{"compound": "CsNiC2N2Cl", "space_group": "I4/mmm", "method": "HSE06", "maximum local spin moment [μ_B]": 1.620}
{"compound": "CuNb2O6 (100)", "space_group": "P-1", "system": "d_slab = 7.3 Å", "method": "HSE06", "remark": "not the ground state", "maximum local spin moment [μ_B]": 0.764}